{"compound": "HfTa2C3", "space_group": "Cmcm", "method": "PET-OMat-S (machine-learned potential)", "lowest optical phonon at the zone centre (negative if imaginary) [cm⁻¹]": 132.4}
{"compound": "AlInHgO4", "space_group": "R3m", "method": "MACE-MPA-0 (machine-learned potential)", "lowest optical phonon at the zone centre (negative if imaginary) [cm⁻¹]": 40.00}
{"compound": "InAgGe2O6", "space_group": "R-3", "method": "PBEsol", "lowest optical phonon at the zone centre (negative if imaginary) [cm⁻¹]": 22.49}
{"compound": "Al4GaP4As", "space_group": "Cm", "method": "PBE", "lowest optical phonon at the zone centre (negative if imaginary) [cm⁻¹]": 83.93}
{"compound": "WHfN2", "space_group": "P-6m2", "method": "PBE", "lowest optical phonon at the zone centre (negative if imaginary) [cm⁻¹]": 124.3}
{"compound": "ordered Ta0.25Nb0.75O2", "space_group": "Cmmm", "method": "MACE-MPA-0 (machine-learned potential)", "lowest optical phonon at the zone centre (negative if imaginary) [cm⁻¹]": 42.04}
{"compound": "Zn6SSe5", "space_group": "Cm", "method": "PBE", "lowest optical phonon at the zone centre (negative if imaginary) [cm⁻¹]": 54.88}
{"compound": "RuTiGe", "space_group": "P4/nmm", "method": "PET-MAD-S 1.6 (machine-learned potential)", "lowest optical phonon at the zone centre (negative if imaginary) [cm⁻¹]": 145.9}